DFT-r2SCAN predicts that CaRh3Ge6 (space group Cmcm) has a Rh 4d electron count per atom (filled states) of 8.4, an EF-referenced center of mass of the occupied Rh 4d partial DOS of -3.36 eV, a Ge 4s electron count per atom (filled states) of 1.5, an EF-referenced center of mass of the occupied Ge 4s partial DOS of -8.78 eV, a Ge 4p electron count per atom (filled states) of 2.7 and an EF-referenced center of mass of the occupied Ge 4p partial DOS of -3.57 eV. DFT-r2SCAN gives ScCoSn (space group Pnma, orthorhombic) a Sc 3d electron count per atom (filled states) of 1.9, an EF-referenced center of mass of the occupied Sc 3d partial DOS of -1.84 eV, a Co 3d electron count per atom (filled states) of 7.9, an EF-referenced center of mass of the occupied Co 3d partial DOS of -2.04 eV, a Sn 5s electron count per atom (filled states) of 1.4 and an EF-referenced center of mass of the occupied Sn 5s partial DOS of -8.07 eV. r²SCAN+rVV10 gives KTl3U2S6 (space group C2/m, monoclinic) a U 5f electron count per atom (filled states) of 2.9, a DOS-weighted average of E − E_VBM over occupied U 5f states of -1.01 eV, a S 3p electron count per atom (filled states) of 4.5 and a DOS-weighted average of E − E_VBM over occupied S 3p states of -2.94 eV. DFT-r2SCAN gives BaPdAu11 (space group C2/m) a Ba 5p electron count per atom (filled states) of 6.0, an EF-referenced center of mass of the occupied Ba 5p partial DOS of -13.35 eV, a Pd 4d electron count per atom (filled states) of 9.5, an EF-referenced center of mass of the occupied Pd 4d partial DOS of -2.46 eV, an Au 5d electron count per atom (filled states) of 9.8 and an EF-referenced center of mass of the occupied Au 5d partial DOS of -4.12 eV. r²SCAN+U+rVV10 predicts that TlCdVCl6 (space group C2/c, monoclinic) has a Tl 6s electron count per atom (filled states) of 2.0, a DOS-weighted average of E − E_VBM over occupied Tl 6s states of -2.96 eV, a Tl 6p electron count per atom (filled states) of 0.7, a Cd 4d electron count per atom (filled states) of 10, a DOS-weighted average of E − E_VBM over occupied Cd 4d states of -7.23 eV and a V 3d electron count per atom (filled states) of 3.4. r²SCAN+rVV10 gives Na2SnGeP2 (space group P3m1, trigonal) a Sn 5s electron count per atom (filled states) of 1.5, a DOS-weighted average of E − E_VBM over occupied Sn 5s states of -6.74 eV, a Sn 5p electron count per atom (filled states) of 2.5, a Ge 4s electron count per atom (filled states) of 1.6, a DOS-weighted average of E − E_VBM over occupied Ge 4s states of -8.04 eV and a Ge 4p electron count per atom (filled states) of 2.6. DFT-r2SCAN gives Pu (space group P21/m) a Pu 6d electron count per atom (filled states) of 2.1, an EF-referenced center of mass of the occupied Pu 6d partial DOS of -1.58 eV, a Pu 5f electron count per atom (filled states) of 5.3 and an EF-referenced center of mass of the occupied Pu 5f partial DOS of -1.07 eV. DFT-r2SCAN predicts that Sc8CAs3Se3 (space group R-3m, rhombohedral) has a Sc 3d electron count per atom (filled states) of 1.9, an EF-referenced center of mass of the occupied Sc 3d partial DOS of -2.81 eV, a C 2p electron count per atom (filled states) of 3.5, an EF-referenced center of mass of the occupied C 2p partial DOS of -2.78 eV, an As 4s electron count per atom (filled states) of 1.6 and an EF-referenced center of mass of the occupied As 4s partial DOS of -11.48 eV. DFT-r2SCAN gives Zr6AuGa (space group Pm-3, cubic) a Ga 4p electron count per atom (filled states) of 2.5 and an EF-referenced center of mass of the occupied Ga 4p partial DOS of -2.17 eV. DFT-r2SCAN predicts that LaY2Mg3Ir3 (space group Amm2, orthorhombic) has a La 5d electron count per atom (filled states) of 2.5, an EF-referenced center of mass of the occupied La 5d partial DOS of -2.63 eV, a La 4f electron count per atom (filled states) of 0.2, an EF-referenced center of mass of the occupied La 4f partial DOS of -1.90 eV, an Y 4d electron count per atom (filled states) of 2.1 and an EF-referenced center of mass of the occupied Y 4d partial DOS of -2.54 eV. r²SCAN+rVV10 predicts that La6Ge2PN (space group P21/c, monoclinic) has a Ge 4p electron count per atom (filled states) of 3.0, an EF-referenced center of mass of the occupied Ge 4p partial DOS of -1.59 eV, a P 3p electron count per atom (filled states) of 3.7, an EF-referenced center of mass of the occupied P 3p partial DOS of -2.53 eV, a N 2p electron count per atom (filled states) of 3.9 and an EF-referenced center of mass of the occupied N 2p partial DOS of -2.96 eV. DFT-r2SCAN predicts that CaY2Zn (space group P4mm) has an Y 4d electron count per atom (filled states) of 2.2, an EF-referenced center of mass of the occupied Y 4d partial DOS of -0.99 eV, a Zn 3d electron count per atom (filled states) of 10 and an EF-referenced center of mass of the occupied Zn 3d partial DOS of -7.13 eV. DFT-r2SCAN predicts that Cr2Ni5Rh5 (space group C2/m) has a Cr 3d electron count per atom (filled states) of 4.9, an EF-referenced center of mass of the occupied Cr 3d partial DOS of -2.49 eV, a Ni 3d electron count per atom (filled states) of 8.8, an EF-referenced center of mass of the occupied Ni 3d partial DOS of -2.11 eV, a Rh 4d electron count per atom (filled states) of 8.3 and an EF-referenced center of mass of the occupied Rh 4d partial DOS of -3.16 eV. DFT-r2SCAN predicts that YRh3Ge2 (space group P6/mmm, hexagonal) has a Ge 4p electron count per atom (filled states) of 2.7 and an EF-referenced center of mass of the occupied Ge 4p partial DOS of -4.21 eV. DFT-r2SCAN gives La2MgZn3Ge4 (space group P-4m2, tetragonal) a La 5d electron count per atom (filled states) of 2.2, an EF-referenced center of mass of the occupied La 5d partial DOS of -3.33 eV, a La 4f electron count per atom (filled states) of 0.2, an EF-referenced center of mass of the occupied La 4f partial DOS of -1.86 eV, a Zn 3d electron count per atom (filled states) of 9.9 and an EF-referenced center of mass of the occupied Zn 3d partial DOS of -8.24 eV. r²SCAN+U predicts that CsCdPuCl6 (space group Imma, orthorhombic) has a Cs 5p electron count per atom (filled states) of 6.0, a DOS-weighted average of E − E_VBM over occupied Cs 5p states of -8.19 eV, a Cd 4d electron count per atom (filled states) of 10, a DOS-weighted average of E − E_VBM over occupied Cd 4d states of -7.83 eV, a Pu 6d electron count per atom (filled states) of 1.7 and a Pu 5f electron count per atom (filled states) of 5.2. DFT-r2SCAN gives Ca2LaAg2Al7 (space group R-3m, rhombohedral) a La 5d electron count per atom (filled states) of 2.3, an EF-referenced center of mass of the occupied La 5d partial DOS of -2.32 eV, a La 4f electron count per atom (filled states) of 0.2, an EF-referenced center of mass of the occupied La 4f partial DOS of -1.79 eV, an Ag 4d electron count per atom (filled states) of 9.7 and an EF-referenced center of mass of the occupied Ag 4d partial DOS of -5.82 eV. DFT-r2SCAN gives platinum (Pt) (space group P63/mmc, hexagonal) a Pt 5d electron count per atom (filled states) of 8.9 and an EF-referenced center of mass of the occupied Pt 5d partial DOS of -3.40 eV. r²SCAN+rVV10 predicts that C11H15BINO4 (space group P21) has a C 2p electron count per atom (filled states) of 2.8, a DOS-weighted average of E − E_VBM over occupied C 2p states of -4.76 eV, a H 1s electron count per atom (filled states) of 0.6, a DOS-weighted average of E − E_VBM over occupied H 1s states of -5.84 eV, a B 2p electron count per atom (filled states) of 1.3 and a DOS-weighted average of E − E_VBM over occupied B 2p states of -4.68 eV. DFT-r2SCAN predicts that Ca2Pd5Ga2Al (space group P4/mbm, tetragonal) has an Al 3p electron count per atom (filled states) of 2.3 and an EF-referenced center of mass of the occupied Al 3p partial DOS of -3.06 eV. r²SCAN+rVV10 gives Ca3Ag2Zn2Sb4 (space group P-3m1, trigonal) an Ag 4d electron count per atom (filled states) of 9.9, an EF-referenced center of mass of the occupied Ag 4d partial DOS of -5.57 eV, a Zn 3d electron count per atom (filled states) of 10, an EF-referenced center of mass of the occupied Zn 3d partial DOS of -8.01 eV, a Sb 5s electron count per atom (filled states) of 1.8 and an EF-referenced center of mass of the occupied Sb 5s partial DOS of -9.94 eV. r²SCAN+U+rVV10 gives K3Ag2NiBr9 (space group P21/m, monoclinic) a Br 4p electron count per atom (filled states) of 5.5 and an EF-referenced center of mass of the occupied Br 4p partial DOS of -2.03 eV. DFT-r2SCAN predicts that Sc2GeTe (space group R3m, rhombohedral) has a Sc 3d electron count per atom (filled states) of 1.8, an EF-referenced center of mass of the occupied Sc 3d partial DOS of -1.99 eV, a Ge 4s electron count per atom (filled states) of 1.5, an EF-referenced center of mass of the occupied Ge 4s partial DOS of -8.20 eV, a Ge 4p electron count per atom (filled states) of 3.4 and an EF-referenced center of mass of the occupied Ge 4p partial DOS of -1.78 eV. DFT-r2SCAN predicts that ScNiIrGa (space group I-4m2, tetragonal) has a Sc 3d electron count per atom (filled states) of 2.0, an EF-referenced center of mass of the occupied Sc 3d partial DOS of -2.88 eV, a Ni 3d electron count per atom (filled states) of 8.9, an EF-referenced center of mass of the occupied Ni 3d partial DOS of -2.07 eV, an Ir 5d electron count per atom (filled states) of 8.1 and an EF-referenced center of mass of the occupied Ir 5d partial DOS of -3.03 eV.